First-principles data

optB88-vdW run on Ti3Mo2Co in P4/mmm, (101) surface, 11.6 Å film finished: vacuum work function = 3.33 eV
r2SCAN run on VCrFe2 in F-43m, Ru substituting for Fe (next to 4 Cr and 4 Fe), 25% Ru (remark: doubtful) finished: density of states within about 0.4 eV of the Fermi energy = 0.766 states/eV per atom, spin polarization P close to the Fermi level = 20.89 %, net magnetic moment of the simulation cell (spin only) = 7.304 μB, maximum atom-resolved spin moment = 2.680 μB
rev-vdW-DF2 run on ScPd6Ga2 in No. 12, (010) surface, slab thickness = 9.0 Å finished: density of states within about 0.2 eV of the Fermi energy = 0.491 states/eV per atom
HISS run on ZrS2Br2, neutral Zr vacancy in a sheet, 30-atom cell finished: conduction band minimum below the vacuum level = 6.59 eV
HSE06 run on LiMnAsO5 in P-1, neutral As-on-Mn antisite (site 1 of 2), 32-atom cell finished: calculated largest energy gap near the Fermi level = 1.045 eV, calculated energy separation between the highest filled and lowest empty states = 0.604 eV, net magnetic moment of the simulation cell (spin only) = 4 μB, maximum atom-resolved spin moment = 3.330 μB
LDA run on Au2Cu13 in No. 2, Li dopant on an Au site, site fraction 1/4 (remark: doubtful: it includes the strain energy of another functional's geometry) finished: energy of substitution = -0.32 eV
r2SCAN run on MgAl2GeO6 in No. 15, (100) surface, slab thickness = 7.9 Å finished: conduction band minimum below the vacuum level = 3.95 eV
HSE06 run on YbB12 in Fm-3m, (001) surface, 3.7 Å film (remark: doubtful) finished: vacuum work function = 6.08 eV [measured: YbB12 (phase not stated): work function = 4.2 eV (compact sample, effective value at 1900 K, thermionic emission)]
PBEsol run on D019 MoIr3, (0001) surface, slab thickness = 4.4 Å finished: density of states within about 0.2 eV of the Fermi energy = 1.094 states/eV per atom
HSE06 run on HfZrSn in Pnma finished: density of states within about 0.4 eV of the Fermi energy = 0.605 states/eV per atom
mBEEF run on BeCdZnTe3 in No. 156 finished: hole conductivity effective mass (directional harmonic mean) = 0.305 m_0
rSCAN run on Sr2PdSn3 in No. 69, Pt dopant on a Pd site, site fraction 1/4 finished: density of states within about 0.4 eV of the Fermi energy = 0.414 states/eV per atom